First-principles data

Within HSE, C occupying one Si site near the interface between (0001)-oriented 4H-SiC and its Al2O3 overlayer (distance 3.4 Å into the 4H-SiC layer from interface 1, 4H-SiC Si-face (0001) / Al2O3, site with 4 bonds to C) (remark: one site in one model; one charge is only metastable; this method missed its lab check) is found to have a thermodynamic charge-state transition energy (0/-1) measured from the valence band top of amorphous Al2O3 of 5.18 eV, a thermodynamic transition level (0/-1), energy below the conduction band minimum of amorphous Al2O3 of 0.26 eV, a defect level (0/-2) above EV of 4H-SiC of 3.39 eV, a 0/-2 ionization level below the CBM of 4H-SiC of -0.26 eV, a thermodynamic charge-state transition energy (0/-2) measured from the valence band top of amorphous Al2O3 of 4.94 eV and a thermodynamic transition level (0/-2), energy below the conduction band minimum of amorphous Al2O3 of 0.50 eV.
a single O vacancy near where noncrystalline Al2O3 meets the (11-20) face of ZnO (3.8-Å depth into ZnO relative to interface 1, bonded to 4 Zn atoms) was studied in HSE (remark: one site in one model; a metastable level; this method missed its lab check), where its thermodynamic charge-state transition energy (+1/0) measured from the valence band top of amorphous Al2O3 equals 1.14 eV and its thermodynamic transition level (+1/0), energy below the conduction band minimum of amorphous Al2O3 equals 4.30 eV.
Within HSE, interstitial O near the interface of amorphous Al2O3 on amorphous InGa3Zn2O8 (6.9 Å into the amorphous InGa3Zn2O8 from interface 2, bonded to 2 O at charge +2, bonded to 1 Ga + 2 In at charge -2) (remark: one site in one model; this method missed its lab check) is found to have a thermodynamic charge-state transition energy (+1/0) measured from the valence band top of amorphous Al2O3 of 1.15 eV and a thermodynamic transition level (+1/0), energy below the conduction band minimum of amorphous Al2O3 of 4.29 eV.
a-Al2O3/a-SiO2 interface with a nearby oxygen vacancy (z = 2.6 Å into amorphous Al2O3, with z = 0 at interface 1) was studied in r²SCAN (remark: one site in one model; includes a wider rearrangement of the stack; a lower structure may be missing; the same calculation in HSE06 missed its lab check), where its thermodynamic charge-state transition energy (+2/0) measured from the valence band top of amorphous Al2O3 equals 3.22 eV.
Within HSE, substitutional N on the O site near the interface of Al2O3 on Al0.25Ga0.75N(0001) (a-Al2O3/Al0.25Ga0.75N(0001) Ga-face, interface 1, 2.8 Å into the a-Al2O3, site bonded to 4 Al) (remark: one site in one model; includes a wider rearrangement of the stack; its depth differs with its charge; this method missed its lab check) is found to have a thermodynamic charge-state transition energy (+1/-1) measured from the valence band top of amorphous Al2O3 of 2.03 eV and a thermodynamic transition level (+1/-1), energy below the conduction band minimum of amorphous Al2O3 of 3.41 eV.